PBEsol gives TlZnInCl6 [P312] a directional harmonic mean hole mass ⟨1/mh*⟩⁻¹ of 0.737 mₑ, a Hill-averaged shear modulus GH of 8.42 GPa, a Young's modulus (Voigt–Reuss–Hill average) of 22.44 GPa, an elastic stiffness c11 of 45.10 GPa and an elastic stiffness c12 of 22.79 GPa.
r2SCAN gives GaAl2N2P [Cm] ((100) plane strained biaxially by -1.2%) a distance from Ga to its farthest first-shell neighbor of 2.000 angstrom and an εzz (z normal to the (100) plane) of 0.671 %.
PBEsol gives ZrPtZn2 [Cmcm] a lowest zone-center optical phonon frequency (negative if imaginary) of 81.93 cm⁻¹, a λ of 0.407 and a mean free path of electrons at 300 K of 6.652 nm.
r²SCAN+rVV10 gives TiMoSe3Te [P3m1] a lowest zone-center optical phonon frequency (negative if imaginary) of 23.69 cm⁻¹.